Computed values

1. gas-phase Co(CH2CHCH2)(CO)3 + Zn(C2H5)2 ligand-exchange product complex before dissociation into Co(C2H5)(CO)3 and Zn(CH2CHCH2)(C2H5), singlet: r²SCAN-D4//ωB97X-D3(BJ) (ωB97X-V for some structures) (remark: not checked against measurements) ΔH(298 K) relative to separated reactants 20.4 kJ mol⁻¹